Rb2Ga2Se3 in C2/m / r2SCAN+rVV10 / net magnetic moment 0.00 μB/atom
Zn3K2SiAs4 in C222 / r2SCAN+rVV10 / formation energy -0.44 eV/atom
CdOHF in Pmn21 / HSE06+D3 / net magnetic moment 0.00 μB/atom
Mg2ZnTe3 in Cc, (010) surface / G0W0@r2SCAN, with the vacuum from r2SCAN / ionisation energy by G0W0 6.91 eV / electron affinity by G0W0 3.44 eV
Ca3Pt2Bi3 in Cmcm, (010) surface / r²SCAN / surface energy 0.47 J/m2
orthorhombic MnTbO3 / r2SCAN+U / bulk modulus 174 GPa; vs measured: bulk modulus = 188 GPa (orthorhombic, 298 K, Birch-Murnaghan fit, K0' free, high-pressure synchrotron XRD)
GaRhNi in P-3m1 / r²SCAN / energy of the cheapest swap of two unlike atoms -0.11 eV
NaInTe2 in Ibam / HSE / theoretical least direct gap 1.72 eV / density 5.08 g/cm³
V16BiLu15O64 in I-4m2 / r²SCAN / volume 12.8 Å³/atom
hexagonal GaInO3 in P63/mmc / r2SCAN+rVV10 / electrons' distance to the next band at their edge 2.38 eV / holes' least distance to the next band, among the states near their edge 0.02 eV / hole mass in the lightest direction 1.50 mₑ / hole mass in the heaviest direction 4.08 mₑ / distance from the holes' edge to the other spin's 0.00 eV / holes' distance to the next band at their edge 0.30 eV
AlNi20B14(111) surface in Fm-3m, no spin / r²SCAN / work function 5.21 eV
Nb2CaO6 in Pbcn, gap: G0W0 / the Bethe-Salpeter equation (on r2SCAN's bands) / binding energy of the lowest singlet exciton by the Bethe-Salpeter equation 1.188 eV / height of the first bright exciton above the lowest singlet 214 meV / separation of the lowest singlet from the first that isn't dark 0.000 meV / total oscillator strength of the first bright exciton 0.67 per nm³ / best-polarised oscillator strength of the first bright exciton 2.0 per nm³ / height of the lowest singlet exciton above the lowest triplet 152.6 meV
Cu2ZnSnS4 in Pmn21 / a search for surface states (r2SCAN) / theoretical semilocal surface band gap 0.46 eV
CdCu2GeTeS3 in Cm, Co incorporated on the Ge sublattice (Co_{Ge}) / the study of a defect (r2SCAN, against HSE06's band edges) / defect's formation energy in mid-gap, under the growth that favours it 1.33 eV / defect's formation energy in mid-gap on its cheapest site, under the growth that favours it 1.33 eV
Mo6LaSe4S4(1-10) surface in P1 / r²SCAN / surface energy 0.57 J/m2
ZnPt3Hf2(110) surface in P4mm / r²SCAN / work function 4.48 eV